r2SCAN on r2SCAN+rVV10 geometries run on α-cristobalite SiO2(101) with 4.9 Q³ silanols/nm², C atom (in a molecule with no bond to the surface; bonded to 3 H and N; one of 4 alike) of intact adsorbed SiMe2(NMe2)2, θ = 0.61 nm⁻² finished: ground-state Bader charge of C = 0.38 e, q_Bader(C) with the core hole (hole charge included) = -0.74 e, extra electrons in the adsorbate's Bader volumes with the core hole relative to the ground state (overestimate of charge transfer) = 0.04, spread of the C 1s initial-state shifts across like atoms (highest minus lowest) = 0.38 eV